DFT results

Q: What does r²SCAN+rVV10 give for the band of the bend of OH bonded to Al and Hf (one mode per cell) at the reacting site after the step Hf-O-H* + AlMe3 → Hf-O-AlMe2* + CH4 (earlier: HfCl4 binds at O-H and loses Cl as HCl, then H2O replaces the grafted group's Cl with OH, releasing HCl (three times)) on α-cristobalite SiO2(101) with 4.9 single silanols per nm² (1.6 nm² cell) (remark: the product may have lower forms)?
A: The portion of the band attributable to the stated motion is 74 %.